Simulation summary

When tetragonal Li2Cd3SiAs4 in I-42m, #121 is calculated with r²SCAN with independent particles and r²SCAN's gap, the electronic permittivity by independent particles is 11.11 and the spread of the onset of absorption between polarisations is 0.05 eV.